{"compound": "In-Ga-Zn oxide (amorphous, 1:1:2 metal atomic ratio)", "system": "Zn atom (bonded to 4 O at 1.91 to 2.14 Å), defect-free, quenched sample 2", "method": "r2SCAN with semicore states", "remark": "such values missed their lab check; a learned potential made the glass", "⁶⁷Zn C_Q [MHz]": -19.9}